Simulation summary

P63mc GaN containing 2.7×10²¹ cm⁻³ of Hg_Ga substitutional defects (6.25% of Ga sites), periodic array of neutral dopants, at the undoped r2SCAN lattice, no spin-orbit coupling by HSE06 on r2SCAN geometries (remark: not checked against measurements; the valence band edge is ill-defined) => calculated mean energy of the lowest minority-spin impurity band in the gap (above the valence band edge) 0.19 eV, calculated bottom of the lowest minority-spin impurity band in the gap (above the valence band edge) -0.18 eV, calculated top of the lowest minority-spin impurity band in the gap (above the valence band edge) 1.39 eV, filling of the lowest minority-spin impurity band in the gap 89 %, share on Hg of the lowest minority-spin impurity band in the gap 20 %, share on Hg's neighbors of the lowest minority-spin impurity band in the gap 52 %